Calculated properties

formula; case; method; remark; in-plane IR intensity per cell (x + y) [km/mol]
SiO₂ (amorphous, surface OH: 4.1 nm⁻²); "band of the symmetric C-H stretch of CH3 bonded to C (one mode per cell) at the reacting site before the step O-H* + O-Ru(EtCp)* → (O)2Ru* + EtCpH (earlier: Ru(EtCp)(dmpd) binds at O-H and loses dmpd as Hdmpd; dmpd = 2,4-dimethylpentadienyl), 1.5 nm² cell"; GGA-PBEsol; "not checked against measurements; one small patch, and a learned potential made the glass; rough, from few k-points"; 4.3